The reaction Si-Si + H2S → Si-SH + H-Si of one molecule with one Si-Si bond in hydrogenated amorphous silicon, with 10% H (modelled as H12Si108) (at one 2.29 Å bond picked as typical, with the attacked Si bonded to 1 H and 3 Si, and the leaving Si to 4 Si at angles of 103°, 113° and 123° to the bond) was studied in PBE0-D3(BJ) on r²SCAN+rVV10 geometries (remark: a learned potential made the glass; the attacked bond doesn't fully break), where its calculated E_g(Γ) at the transition state equals 2.10 eV and its calculated supercell band gap at Γ in the product state equals 1.90 eV.